formula	system	functional	remark	initial-state O 1s core-level binding energy shift relative to the O average in the defect-free film [eV]	O 1s BE shift (initial state only, same atom, defective minus pristine) [eV]
low-density amorphous InGaZnO₄ (5.24 g/cm³)	O atom (bonded to 1 In and 2 Ga; 2.79 Å from the defect) at an O vacancy holding two H (charge +2; as one H on metal and a hydroxyl; the missing O was bonded to 2 In and 1 Ga; nearest metals Ga at 1.8 Å, In at 2.3 Å, In at 2.4 Å, Ga at 3.2 Å and In at 3.4 Å)	r²SCAN	not checked against measurements; a learned potential made the glass; without the cell's charged background, about 0.2 eV higher per unit of positive charge; with the core hole its sign may differ	0.52	0.12